First-principles data

formula  system  functional  remark  net Mo growth per cycle at 300 °C [atoms/nm²]  net Mo growth per cycle at 400 °C [atoms/nm²]
thermal atomic layer deposition of Mo on Mo(110) using MoOCl3, CH3CH2I and H2, pulsed in that order  doses: 10 Pa for 2 s then 100 Pa for 10 s then 100 Pa for 10 s, with 5 s purges  a mean-field microkinetic model on r2SCAN+rVV10//rev-vdW-DF2 (worse than guessing on published processes)  this model missed its lab check; saturation is unsure, as dense layers rebuild the surface; no growth of Mo, with solid MoO2 favoured; that may be false, as this functional puts deposition too far uphill  0.00  0.00